First-principles data

(001)-oriented bct In surface, film thickness 15.7 Å
functional: r2SCAN
work function φ: 3.99 eV
experimental value: In (I4/mmm): work function 4.2 eV

(100)-oriented IrNiGe2 surface (Pmn21), film thickness 3.6 Å
functional: PBE
work function φ: 4.62 eV